Crystal & Symmetry & Case & Method & Remark & Result \\
\hline
erbium-doped Hf0.5Zr0.5O2, monoclinic P21/c polymorph, 18.8% cation-site substitution, 4.69% of O sites vacant as compensation & - & stress-free, one quasi-random Hf13Zr13Er6O61 cell & r2SCAN & - & orientationally averaged static dielectric constant, clamped cell 17.9; smallest principal static relative permittivity, strain-clamped 15.8; intermediate principal value of the clamped static dielectric tensor 18.4; highest principal static k value at fixed strain 19.4 \\
reaction Sc(Me-amd)(Cp)* → Sc(Me-amd)* + (Cp)* on Al/Sc-terminated Al3Sc(111) & - & Me-amd: N,N'-dimethylacetamidinate & r2SCAN+rVV10//rev-vdW-DF2 & this method puts whole depositions too far uphill & ΔE_rxn (species adsorbed separately) 0.85 eV \\
Ga(tBu)3 adsorbed on hydroxylated α-Al2O3(0001), with 15.3 bridging OH per nm² & - & coverage 0.73 per nm², intact & r2SCAN+rVV10 & - & slab deformation energy 0.05 eV; energy cost of distorting the adsorbate from its free geometry to its adsorbed geometry 0.09 eV; interaction energy between the deformed adsorbate and the deformed surface -1.05 eV; E_ads,nl (nonlocal dispersion part of the adsorption energy) -0.67 eV \\
the reaction Ru(chd)(CO)3* → Ru(cyclo[CH2CHCHCHCHCH])(CO)3* + H* on Ru(0001) precovered with 7.5 CO per nm² & - & 1.59 nm² cell, chd: 1,3-cyclohexadiene & optB88-vdW//rev-vdW-DF2 & the same calculation in rev-vdW-DF2 missed its lab check on clean surfaces' barriers; the barrier may be too high, as the path starts above the reactants' lowest state; it binds differently on the clean surface; the clean surface's cell may differ in width & coverage-induced shift of the transition-state energy from its clean-surface value, both relative to the gas phase 1.35 eV \\
amorphous In-Ga-Zn oxide (In:Ga:Zn = 1:1:4) & - & O atom (bonded to 1 In and 3 Zn at 1.96 to 2.11 Å) (the higher in coupling of 2 such), defect-free, quenched sample 4 & r2SCAN & such values missed their lab check; a learned potential made the glass & C_Q (e²qQ/h) of ¹⁷O 2.02 MHz; asymmetry parameter of the nuclear quadrupole interaction 0.40 \\
gas-phase protolysis Ir(MeCp)(cod) + CH3OH → Ir(CH3O)(cod) + MeCpH & - & MeCpH: 1-methylcyclopentadiene, cod: 1,5-cyclooctadiene & ωB97X-D3(BJ) & - & molar reaction entropy ΔrS at T = 298 K and p = 1 bar 33.0 J/(mol K); zero-point vibrational energy contribution to the heat of reaction -3.8 kJ/mol \\
4H-SiC & - & Rh substituting for C, 4H polytype, quasi-cubic (k) C site, charge +1, no free-carrier scattering, 1e20 defects/cm³, 300 K, relaxation-time approximation & r2SCAN + T-matrix and Boltzmann transport & this method missed its lab check on dopants that give free carriers; the defect's scattering is probably a little low & phonon frequency f_50 at 50% of the accumulated κph 3.3 THz; phonon mean free path (MFP) at which cumulative κ reaches 50% of the total 240 nm \\
CHCCHCHCHO adsorbed on Mo(110) & - & - & rev-vdW-DF2 & this method missed its lab check on binding energies & harmonic-oscillator adsorption free energy at 10 Pa, 200 °C -4.66 eV; harmonic-oscillator adsorption free energy at 10 Pa, 300 °C -4.32 eV; harmonic-oscillator adsorption free energy at 10 Pa, 400 °C -3.99 eV \\
GaN & P63mc & Y on Ga's site at the prismatic stacking fault on (11-20), with a shift of 1/2[1-101], charge 0 & r2SCAN & not checked against measurements & segregation energy at the site closest to the fault plane (negative = bound) -0.351 eV \\
gas-phase dissociative electron attachment e⁻ + HfCp2(OH)2 → HfCp2(OH) + OH⁻ & - & - & PBE0-D3(BJ)//ωB97X-D3(BJ) & not checked against measurements & Eth (thermochemical, 0 K) 3.08 eV \\
CH2N(a) → HCN(a) + H(a) on CoAl(110)-Al/Co & - & - & rev-vdW-DF2 & not checked against measurements & ΔE_rxn (species adsorbed separately) -0.34 eV \\
am-HfO2 with a surface OH concentration of 6.7 per nm² & - & Hf atom (bonded to 4 Br, and to 2 O of the surface) of intact adsorbed HfBr4, coverage 0.84 per nm² & PBEsol ΔSCF on r2SCAN+rVV10 geometries & not checked against measurements; one small patch, and a learned potential made the glass; less sure for a transition metal in a compound & Hf 4f7/2 binding energy shift relative to Hf bonded to 4 Br in gas-phase HfBr4 -2.33 eV \\
CuAl2 & I4/mcm & interstitial P, another low site, P next to 5 Al and 2 Cu, host Al displaced off the lattice sites, 1.54 Å from the nearest ideal Al site & PBEsol on rescaled r2SCAN geometries & not checked against measurements & energy relative to the most stable r2SCAN site (P with 4 Al neighbors) excluding zero-point energy 0.03 eV \\
one molybdenum atom on an unsupported, defect-free monolayer of 1H-MoSe2 & - & where it lands, in a periodic sheet of 81 atoms & r2SCAN+rVV10 & - & HOMO energy relative to the vacuum level on the atom's side -4.35 eV; E_LUMO vs. vacuum level on the side with the atom -3.96 eV \\
reaction Al(N(CH3)2)2(EtCp)* → Al(N(CH3)2)(EtCp)* + N(CH3)2* on Al/Ni-terminated NiAl(110) & - & - & harmonic transition-state theory on RPBE//rev-vdW-DF2 & - & log10 of the forward rate constant in s⁻¹ at 200 °C 7.6; log10 of the forward rate constant in s⁻¹ at 300 °C 8.6; log10 of the forward rate constant in s⁻¹ at 400 °C 9.3; log10 of the site-normalized backward rate constant in s⁻¹ at unit coverages, 300 °C 6.3; common logarithm of the reaction probability per molecule striking the surface from the gas at 300 °C -10.5 \\
gaseous RhF6 & - & name: rhodium hexafluoride & B2GP-PLYP-D3(BJ)//ωB97X-D3(BJ) & not checked against measurements & vertical ionization potential 14.73 eV; adiabatic ionisation potential (AIP) for forming the cation as weakly bound fragments 14.12 eV; vertical electron affinity (VEA) 5.98 eV; AEA 6.26 eV; anion vertical detachment energy 6.31 eV \\
ZnInGaO4 & R3m & Ge substituting for In, with the pure elements as reservoirs & r2SCAN with HSE06 band edges & not checked against measurements & midgap formation energy -0.25 eV; stable charge state q at midgap EF 1 e \\
Ir & Fm-3m & in shear on (110) along [1-10], other stresses relaxed & r2SCAN & past the first instability in r2SCAN & ΔV/V0 at shear strain γ = 31.5% 3.9 % \\
MgF2(110) & - & reaction Mg* + 2 F* + SiI4(g) → Mg vacancy + MgFI(g) + SiFI3(g) at a top Mg atom (originally bonded to 5 F), 1.58 nm² cell & HSE06-D3(BJ)//r2SCAN+rVV10 & r2SCAN+rVV10 missed its lab check on which materials etch & total reaction energy per atom removed 5.19 eV \\
amorphous SiO2 with an amorphous HfO2 overlayer & - & Si atom (bonded to 1 H at 1.46 Å and 3 O at 1.61 to 1.65 Å; bonded to the added H; 1.8 Å into the amorphous SiO2 from the interface) at interstitial H (charge -1; 3.0 Å into the amorphous SiO2 from the interface) in a stack & r2SCAN ΔSCF on HSE06 geometries & atoms' shifts narrowly missed their lab check; one small model of the interface; includes a wider rearrangement of the stack; the frozen core made Si's shifts 12% too large in test molecules & change in the same atom's Si 2p binding energy on introducing the defect -1.03 eV \\
HfN & Fm-3m & cleavage along the (110) plane, cut between atomic planes 1.60 Å apart, with Hf and N outermost on both sides & r2SCAN & r2SCAN probably overstates the clean faces' magnetism & unrelaxed E_sep (opening δ = 1.05 Å) 3.688 J m-2; unrelaxed E_sep (opening δ = 1.4 Å) 4.589 J m-2; unrelaxed E_sep (opening δ = 1.9 Å) 5.257 J m-2; unrelaxed E_sep (opening δ = 2.6 Å) 5.662 J m-2; unrelaxed E_sep (opening δ = 3.6 Å) 5.906 J m-2; unrelaxed cleavage energy at full separation 6.003 J m-2 \\
InP & - & In vacancy defect, charge 0, spin 1/2, about Cs symmetry, nucleus: In with 4 P at 2.55 to 2.56 Å, 4.33 Å from the atom with the most spin & PBEsol on HSE06 geometries & a lower, rearranged state exists; the state is in doubt & ∫(ρ↑ − ρ↓) dV over the atom's Voronoi cell 0.017 electrons \\
N-site-doped GaN (P63mc, [Te]/([Te]+[N]) = 2.78%, N_Te = 1.2×10²¹ cm⁻³) & - & periodic array of neutral dopants, at the undoped r2SCAN lattice, no spin-orbit coupling & HSE06 on r2SCAN geometries & not checked against measurements & Fermi-surface band velocity as a fraction of the undoped band's, corrected for folding by the dopant superlattice 0.99; spectral weight retained by the unfolded band at EF 85 %; relative Te weight in the band's Fermi-surface states 0.6 %; band weight on replaced host atom (undoped, at FS) 1.8 % \\
Re3N & P-6m2 & - & PBEsol & not checked against measurements & aa component of the squared intraband plasma frequency, (ħω_p,aa)² 32.1 eV²; cc component of the squared intraband plasma frequency, (ħω_p,cc)² 52.2 eV² \\
gaseous Si(NMe2)⁻ & - & triplet, anion of: (dimethylamido)silicon & B2GP-PLYP-D3(BJ)//ωB97X-D3(BJ) & the singlet is spin-contaminated, so the true gap may differ much; a ground state's spin is unsure & electronic energy of the singlet state with respect to the triplet state 0.09 eV \\
gas-phase reaction Hf(NMe2)3(NEt2) → HfH(NMe2)3 + EtN=CHMe & - & - & transition-state theory on CCSD(T)//PBE0-D3(BJ) & not checked against measurements; the saddle lies below the separated products & log10(k∞/s⁻¹) at 200 °C -5.3; log10(k∞/s⁻¹) at 300 °C -2.1; log10(k∞/s⁻¹) at 400 °C 0.2 \\
gas-phase dissociative ionization e⁻ + InMe2(OtBu) → InMe(OtBu)⁺ + CH3 + 2 e⁻ & - & - & B2GP-PLYP-D3(BJ)//ωB97X-D3(BJ) & not checked against measurements & Eth (thermochemical, 0 K) 8.81 eV \\
the reaction SiBr3N(CH3)2* → SiBr2N(CH3)2* + Br* on Si-terminated NbSi2(10-12) & - & - & rev-vdW-DF2 & - & Si-Br separation at the saddle point for the dissociating bond 2.33 Å; magnitude of the TS imaginary frequency with the slab atoms held fixed 57 cm^-1; net adsorbate charge at the transition state from Bader analysis -0.14 e; zero-point energy correction to the forward activation energy -0.04 eV \\
Cl⁺ fragment ion production via e⁻ + PtCl(CO)2 → Pt(CO)2 + Cl⁺ + 2e⁻ in the gas phase & - & - & ωB97M-V//ωB97X-D3(BJ) & not checked against measurements & Eth (thermochemical, 0 K) 15.13 eV \\
gas-phase reaction SnMe3(NEt2) → SnHMe3 + EtN=CHMe & - & - & ωB97M(2)//PBE0-D3(BJ) & not checked against measurements & reaction enthalpy ΔHr at T = 298 K 73.4 kJ/mol \\
quartz-type GeO2 & - & H at an interstitial site, charge 0, spin 1/2, about C1 symmetry, nucleus: O with 1 H at 0.98 Å and 1 Ge at 1.78 Å, 2.24 Å from the atom with the most spin & DD-PBE0 on HSE06 geometries & this charge is never the stable one & ¹⁷O A_iso -222 MHz; ¹⁷O anisotropic HFCC A_aniso (A∥ = A_iso + 2A_aniso) -12.9 MHz; nuclear quadrupole coupling constant of ¹⁷O 7.33 MHz; ∫(ρ↑ − ρ↓) dV over the atom's Voronoi cell 0.109 electrons \\
a-SiO2 with Si-CH3 species at an areal density of 4.1 nm⁻² & - & etch step (*O)3Si(CH3) + HF(g) + NH3(g) → (*O)2SiF(CH3) + *OH + NH3(g) (HF breaking the Si-O back bond, with NH3 as the proton's relay), at the Si that starts bonded to O at 1.61, O at 1.64, O at 1.66 and C at 1.84 Å, whose 1.66 Å bond breaks, 1.45 nm² cell & r2SCAN+rVV10 & not checked against measurements; one patch of a glass that a learned potential made; one site of one small amorphous model & simultaneous adsorption energy of both reactant molecules (below zero when bound) -1.23 eV; reaction energy ΔE at the most favourable site found (isolated reactants to isolated products) -1.87 eV \\